bare W(110) slab, reaction WCl5 → WCl4* + Cl* at a full inhibitor layer of (dimethylamino)trimethylsilane (bound by SiMe3(NMe2) → SiC5H14N* + ½ H2; 2.0 per nm²), less one molecule per cell,, supercell area 1.48 nm², p_gas = 10 Pa by transition-state theory on r²SCAN+rVV10 (remark: not checked against measurements; from a constrained structure, not a true saddle; other bonds change too; the product can fall back, so it assumes a further step that takes 1 s; with estimated vibrations) → log10 of the net turnover frequency in s⁻¹ at 250 °C, neglecting competing reactions 4.0, log10 of the net turnover frequency in s⁻¹ at 400 °C, neglecting competing reactions 3.6, log10 of the net turnover frequency in s⁻¹ at 550 °C, neglecting competing reactions 3.1